First-principles data

crystal, space group, case, method, remark, result
RhPt5, C2/m, +2.4% uniaxial strain along [100], SevenNet-0 (machine-learned potential), -, lowest optical phonon at the zone centre (negative if imaginary) 44.84 cm⁻¹
IrCuAl4, "P4/mcc, #124", -, PBEsol, -, lowest optical phonon at the zone centre (negative if imaginary) 67.31 cm⁻¹
Sc4GaN5, "Immm, #71", -, PET-OMAD-S (machine-learned potential), -, lowest optical phonon at the zone centre (negative if imaginary) 100.8 cm⁻¹
Pb5SeTe4, "C2/m, #12", "biaxially strained by +3% in the (010) plane, cell otherwise fixed", PBEsol, -, lowest optical phonon at the zone centre (negative if imaginary) -33.60 cm⁻¹
KAsF6 (potassium hexafluoroarsenate), "R-3, #148", -, WC, -, lowest optical phonon at the zone centre (negative if imaginary) 57.52 cm⁻¹
Zr3SSe5, P3m1, -1% biaxial strain in the (0001) plane, GFN1-xTB (tight binding), doubtful: it relaxed to a cell whose proportions differ from the given one's by over 8%, lowest optical phonon at the zone centre (negative if imaginary) 18.38 cm⁻¹
delafossite CuScO2, R-3m, -, PBEsol, -, lowest optical phonon at the zone centre (negative if imaginary) -195.0 cm⁻¹
Mn5Fe, P-62m, -, HSE06, -, lowest optical phonon at the zone centre (negative if imaginary) -773.2 cm⁻¹
Cd4ZnSeTe4, "I-4m2, #119", under biaxial strain of -1.5% in the (001) plane, r2SCAN, -, lowest optical phonon at the zone centre (negative if imaginary) 28.74 cm⁻¹
LaCuAlSi2, "I4mm, #107", -, PBEsol, -, lowest optical phonon at the zone centre (negative if imaginary) 88.20 cm⁻¹; resistivity from phonons at 300 K (in the basal plane) 13.38 μΩ cm; resistivity from phonons at 300 K (along c) 40.25 μΩ cm; electron-phonon coupling constant λ 0.361; electrons' mean free path at 300 K 10.90 nm
Na2CdI4, "I-42m, #121", -, BEEF-vdW, doubtful: it relaxed to a cell whose proportions differ from the given one's by over 8%, lowest optical phonon at the zone centre (negative if imaginary) -45.40 cm⁻¹
Sc2TaAsO8, "Cmmm, #65", -, r2SCAN, -, lowest optical phonon at the zone centre (negative if imaginary) -64.38 cm⁻¹; mean electronic relative permittivity 4.702; long-wavelength refractive index (mean over directions) 2.168
Pd3Sn, "Pmmn, #59", fixed Cu3Sn cell, PET-OMAD-S (machine-learned potential), -, lowest optical phonon at the zone centre (negative if imaginary) 99.79 cm⁻¹
TaWSe3S, "Pm, #6", under biaxial strain of +0.75% in the (001) plane, r²SCAN+D3(BJ), -, lowest optical phonon at the zone centre (negative if imaginary) 61.28 cm⁻¹
CaLa2Te3, "P-3m1, #164", -, HSE03, -, lowest optical phonon at the zone centre (negative if imaginary) 71.18 cm⁻¹
SrHfSe3 (strontium hafnium selenide), "P-1, #2", fixed BaHfSe3 cell, HSE06, -, lowest optical phonon at the zone centre (negative if imaginary) 23.94 cm⁻¹
Rh3Sn, "I4/mmm, #139", under biaxial strain of -1% in the (100) plane, r2SCAN, -, lowest optical phonon at the zone centre (negative if imaginary) 133.8 cm⁻¹
ZnHgTi2O6, "R3, #146", -, PBEsol, -, lowest optical phonon at the zone centre (negative if imaginary) 83.87 cm⁻¹; mean electronic relative permittivity 6.540; long-wavelength refractive index (mean over directions) 2.557; birefringence (extraordinary less ordinary index) -0.191
zinc-blende HgSe, F-43m, +2% biaxial strain in the (110) plane, PBEsol, -, lowest optical phonon at the zone centre (negative if imaginary) 115.3 cm⁻¹
HgZn2SeTe2, Imm2, +0.5% uniaxial strain along [010], HISS, -, lowest optical phonon at the zone centre (negative if imaginary) 33.39 cm⁻¹
tetrataenite (NiFe), -, -, SevenNet-l3i5 (machine-learned potential), -, lowest optical phonon at the zone centre (negative if imaginary) 186.6 cm⁻¹
LaCu2Zn3, "P6/mmm, #191", -, SevenNet-l3i5 (machine-learned potential), -, lowest optical phonon at the zone centre (negative if imaginary) 73.26 cm⁻¹
SrZnSi, "P6_3/mmc, #194", -, r2SCAN, -, lowest optical phonon at the zone centre (negative if imaginary) 88.91 cm⁻¹
Na2CuNbS4, I-42m, -, HSEsol, -, lowest optical phonon at the zone centre (negative if imaginary) 62.95 cm⁻¹
NbRh3, "Pm-3m, #221", under biaxial strain of -3% in the (110) plane, r2SCAN, -, lowest optical phonon at the zone centre (negative if imaginary) 135.8 cm⁻¹
PbSi7C2Ge6, "Imm2, #44", -, PBEsol, -, lowest optical phonon at the zone centre (negative if imaginary) 20.05 cm⁻¹
Sc5FeSe6, "P-31m, #162", fixed Sc5FeTe6 cell, r2SCAN, "doubtful: the cells may be in different spin or electronic states, so their differences needn't come from the stated change", lowest optical phonon at the zone centre (negative if imaginary) -174.9 cm⁻¹
Ba4PtP, P2/m, "+1% biaxial strain in the (010) plane, other dimensions held", PBEsol, -, lowest optical phonon at the zone centre (negative if imaginary) 44.89 cm⁻¹
CuAlSnSe4, "I-4, #82", under biaxial strain of -2% in the (001) plane, HSE06, -, lowest optical phonon at the zone centre (negative if imaginary) 65.60 cm⁻¹
SrCaN4, "C2, #5", -1% uniaxial deformation along [010], HSE06, -, lowest optical phonon at the zone centre (negative if imaginary) 129.1 cm⁻¹
Ta4FeCo, I422, -, r2SCAN, -, lowest optical phonon at the zone centre (negative if imaginary) 86.87 cm⁻¹
TiAs (titanium arsenide), "P-6m2, #187", -, HISS, -, lowest optical phonon at the zone centre (negative if imaginary) 223.9 cm⁻¹